Computed values

## PdPtZn3 (space group Cmcm)
DFT-r2SCAN results
N(EF) including spin-orbit coupling: 0.31 per eV per atom

## Hf2Ta4C3P3 (space group C2/c)
DFT-r2SCAN results
N(EF) including spin-orbit coupling: 0.23 per eV per atom
atomisation energy per atom including spin-orbit effects: 7.25 eV atom⁻¹

## Tl5TaSe6 (space group C2/m)
r²SCAN+rVV10 results
N(EF) including spin-orbit coupling: 0.25 per eV per atom

## Ti-Ir-Pt compound Ti₂Ir₃Pt₃ (space group Pmmm, #47)
DFT-r2SCAN results
N(EF) including spin-orbit coupling: 0.43 per eV per atom
atomisation energy per atom including spin-orbit effects: 6.33 eV atom⁻¹

## La-Pt compound La₃Pt (space group Pnma, #62)
DFT-r2SCAN results
N(EF) including spin-orbit coupling: 0.90 per eV per atom
atomisation energy per atom including spin-orbit effects: 4.86 eV atom⁻¹

## Ce-Th-Pt compound CeThPt₆ (space group P4/mmm, #123)
DFT-r2SCAN results
N(EF) including spin-orbit coupling: 0.63 per eV per atom

## Sc-Zr-Au compound ScZrAu (space group Cmcm, #63)
DFT-r2SCAN results
N(EF) including spin-orbit coupling: 0.84 per eV per atom

## Hf₂TiNi₂Pd₂As₄ (space group Pm, #6)
DFT-r2SCAN results
N(EF) including spin-orbit coupling: 0.13 per eV per atom

## Tc-Ru-Ir compound Tc₂Ru₅Ir (space group Amm2, #38)
DFT-r2SCAN results
N(EF) including spin-orbit coupling: 0.68 per eV per atom

## Mg-Al-Sn compound Mg₆AlSn (space group P4/mmm, #123)
DFT-r2SCAN results
N(EF) including spin-orbit coupling: 0.37 per eV per atom

## calcium platinum boride CaPt₂B (space group P6₂22, #180)
DFT-r2SCAN results
N(EF) including spin-orbit coupling: 0.41 per eV per atom
atomisation energy per atom including spin-orbit effects: 5.48 eV atom⁻¹

## Ac2UPuN4 (space group P2/m)
DFT-r2SCAN results
N(EF) including spin-orbit coupling: 0.46 per eV per atom

## La₃NTeSe (space group P2₁/m, #11)
r²SCAN+rVV10 results
N(EF) including spin-orbit coupling: 0.33 per eV per atom

## TiFeIrGe (space group F-43m)
DFT-r2SCAN results
N(EF) including spin-orbit coupling: 0.31 per eV per atom

## rhodium tin antimonide Rh₂SnSb (space group Pmc2₁, #26)
DFT-r2SCAN results
N(EF) including spin-orbit coupling: 0.18 per eV per atom

## Hf2Pd2Ge (space group P4/mbm)
DFT-r2SCAN results
N(EF) including spin-orbit coupling: 0.34 per eV per atom

## Nb-Rh-Au-Zn compound NbRhAuZn (space group P4mm, #99)
DFT-r2SCAN results
N(EF) including spin-orbit coupling: 0.41 per eV per atom

## HfTi2Ru3 (space group P4/mmm)
DFT-r2SCAN results
N(EF) including spin-orbit coupling: 0.22 per eV per atom
atomisation energy per atom including spin-orbit effects: 6.43 eV atom⁻¹

## LaNiPdSbAs (space group P4/nmm, #129)
DFT-r2SCAN results
N(EF) including spin-orbit coupling: 0.39 per eV per atom

## Sr2Zn3GaSn4 (space group P-4m2)
DFT-r2SCAN results
N(EF) including spin-orbit coupling: 0.23 per eV per atom

## Sr-Au compound SrAu₅ (space group P6/mmm, #191)
DFT-r2SCAN results
N(EF) including spin-orbit coupling: 0.35 per eV per atom

## BaNi₂SbAs (space group I4mm, #107)
DFT-r2SCAN results
N(EF) including spin-orbit coupling: 0.69 per eV per atom

## zirconium iridium germanide Zr₂IrGe₂ (space group C2/m, #12)
DFT-r2SCAN results
N(EF) including spin-orbit coupling: 0.50 per eV per atom

## La-Au-Al compound LaAuAl (space group P6̄m2, #187)
DFT-r2SCAN results
N(EF) including spin-orbit coupling: 0.55 per eV per atom